DFT results

- Co4 Ni1 (Immm), (010) face, 5.2 Å slab: HSE12s (remark: doubtful: it includes the strain energy of another functional's geometry) surface energy per unit area 1.17 J/m2
- Bi1 In1 Se2 (R3m), (11-20) face, 6.3 Å slab: HSEsol (remark: doubtful: it includes the strain energy of another functional's geometry) surface energy per unit area 0.38 J/m2
- In1 Pd2 Sr1 (R-3m), (11-20) face, 11.5 Å slab: HSE12s+SOC (remark: doubtful: it includes the strain energy of another functional's geometry) surface energy per unit area 0.88 J/m2
- Cr2 N5 Ti3 (Immm), (001) face, 7.3 Å slab: MS-PBEl (remark: doubtful: it includes the strain energy of another functional's geometry) surface energy per unit area 2.68 J/m2
- Au2 Ba1 Bi1 Sb1 (P4/nmm), (100) face, 4.9 Å slab: DFT (r2SCAN) surface energy per unit area 0.50 J/m2
- C1 Ge4 Sn3 (P3m1), (11-20) face, 10.1 Å slab: hybrid DFT (HSE06) (remark: doubtful: it includes the strain energy of another functional's geometry) surface energy per unit area 0.59 J/m2
- Ir3 Nb1 (P6₃/mmc), (0001) face, 8.9 Å slab: rev-vdW-DF2 (remark: doubtful: it includes the strain energy of another functional's geometry) surface energy per unit area 3.05 J/m2
- Ni2ZrGe2 (I4/mmm), (100) surface, 7.6 Å film: DFT (r2SCAN) surface energy per unit area 2.01 J/m2
- C1 Hf1 N1 Zr1 (I-4m2), (100) face, 4.6 Å slab: DFT (LDA) (remark: doubtful: it includes the strain energy of another functional's geometry) surface energy per unit area 2.16 J/m2
- Cu1 Ir1 Ru1 (P4/nmm), (001) face, 10.8 Å slab: DFT-PBEsol surface energy per unit area 3.52 J/m2
- Cr1 Ti2 (I4/mmm), (101) face, 5.8 Å slab: DFT (LDA) (remark: doubtful: it includes the strain energy of another functional's geometry) surface energy per unit area 2.56 J/m2
- Li1 Ni2 Si1 (Fm-3m), (110) face, 3.9 Å slab: PET-MAD-S 1.6 (machine-learned potential) surface energy per unit area 1.29 J/m2
- Ti3Ir2Pt (P4/mmm), (101) surface, 11.1 Å film: hybrid DFT (HSE06) (remark: doubtful: it includes the strain energy of another functional's geometry) surface energy per unit area 2.36 J/m2
- Al1 C2 Cr1 Ti4 (P-6m2), (11-20) face, 4.5 Å slab: DFT-PBEsol surface energy per unit area 2.53 J/m2
- Al1 Co2 Cu2 (I4/mmm), (001) face, 14.2 Å slab: BEEF-vdW (remark: doubtful: it includes the strain energy of another functional's geometry) surface energy per unit area 1.46 J/m2
- NaBaAgSnSe4 (I-4), (100) surface, 3.7 Å film: N12-SX (remark: doubtful: it includes the strain energy of another functional's geometry) surface energy per unit area 0.21 J/m2